r2SCAN+rVV10 gives Ge(111), with one Cl on each top Ge atom, after adsorbing 1.6 Cl per nm² (1.25 nm² cell) (remark: a rebuilt layer, which a real surface needn't reach) a mean Bader charge (added Cl bonded to 1 Ge) of -0.58 e and a mean Cl-Ge bond length (added Cl bonded to 1 Ge) of 2.166 Å. r2SCAN+rVV10 gives initially bare Si(100), with buckled dimers (p(2×2)), after adsorbing 1.7 I per nm² (1.18 nm² cell) a mean Bader charge (added I bonded to 1 Si) of -0.55 e and a mean I-Si bond length (added I bonded to 1 Si) of 2.465 Å.